- orthorhombic ScHf₄Ti [Amm2]: r2SCAN enthalpy of formation 0.01 eV/atom
- rhombohedral Zn₂SeTe [R3̄m]: PBEsol enthalpy of formation -0.27 eV/atom
- monoclinic HfTi₃C₂ [Pm]: r2SCAN enthalpy of formation -0.76 eV/atom
- cubic Ag₃PSe₄ [P4̄3m]: r2SCAN enthalpy of formation -0.10 eV/atom
- tetragonal La₃InO [P4/mmm]: vdW-DF-cx enthalpy of formation -1.42 eV/atom
- Hf3TeSe5 [P31m]: r2SCAN (remark: doubtful: it includes the strain energy of another functional's geometry) enthalpy of formation -1.46 eV/atom
- CdHOF [Pmn21]: r2SCAN enthalpy of formation -1.69 eV/atom
- cubic KNa₂As [Fm3̄m]: PET-OMat-S (machine-learned potential) enthalpy of formation -0.36 eV/atom
- SrCaNI [P-6m2]: PBEsol+D3(BJ) enthalpy of formation -1.71 eV/atom
- tetragonal B₂NP [P4̄m2]: vdW-DF3-opt2 enthalpy of formation -0.46 eV/atom
- rhombohedral Ge₃Si₇ [R3m]: PBEsol enthalpy of formation 0.01 eV/atom
- orthorhombic Cu₃S [Cmcm]: r2SCAN (remark: doubtful: it relaxed to a cell whose proportions differ from the given one's by over 8%) enthalpy of formation 0.06 eV/atom
- InScO2 [R-3m]: SCAN (remark: doubtful: it includes the strain energy of another functional's geometry) enthalpy of formation -1.90 eV/atom
- rhombohedral CsNaLiSb [R3m]: PET-OMAD-S+D3(BJ) (machine-learned potential) enthalpy of formation -0.46 eV/atom
- tetragonal Ru₂Cu [I4/mmm]: HSE06 enthalpy of formation 0.24 eV/atom
- Sr2SSe [R-3m]: rSCAN (remark: doubtful: it includes the strain energy of another functional's geometry) enthalpy of formation -2.40 eV/atom
- orthorhombic LaAgZnAl₂ [Imm2]: r2SCAN enthalpy of formation -0.42 eV/atom
- cubic TiPtCuAl [F4̄3m]: MACE-MPA-0 (machine-learned potential) enthalpy of formation -0.71 eV/atom
- orthorhombic BaAu₂InS₄ [I222]: r2SCAN+SOC (remark: doubtful: it includes the strain energy of another functional's geometry) enthalpy of formation -0.91 eV/atom
- MgGa2Se2Te2 [C2]: PBEsol enthalpy of formation -0.59 eV/atom
- tetragonal LaRu₂SiAs [I4mm]: PBEsol enthalpy of formation -0.88 eV/atom
- hexagonal ZrWIr₆ [P6̄m2]: PBEsol enthalpy of formation -0.55 eV/atom
- cubic Cs₂KGaF₆ [Fm3̄m]: PBEsol enthalpy of formation -2.86 eV/atom
- rhombohedral RbKBaSrI₆ [R3]: WC (remark: doubtful: it includes the strain energy of another functional's geometry) enthalpy of formation -1.80 eV/atom